DFT results

When SiBr2Cl (C2/m) (at 1.5 GPa) is calculated with GW (G0W0 from HSE06), the calculated smallest direct gap is 7.099 eV.